r²SCAN gives an In atom (neighbours O at 2.10, 2.13, 2.13, 2.14 and 2.18 Å; nearest metal Zn at 2.96 Å; 5.89 Å from the defect) at an O vacancy holding one H (charge 0; as H on metal; the missing O was bonded to 2 In and 1 Ga; nearest metals Ga at 1.7 Å, In at 2.6 Å, Ga at 2.9 Å, Zn at 3.2 Å and Ga at 3.5 Å) in low-density a-InGaZnO4 (ρ = 5.53 g/cm³) (remark: a learned potential made the glass; it may ionize in a larger cell; this form is never the stable one in HSE06) a N_s↑ − N_s↓ in the atom's PAW sphere of 0.008 electrons, a n_p↑ − n_p↓ within the atomic PAW sphere of 0.000 electrons and a local d spin magnetization in the PAW sphere of 0.000 electrons.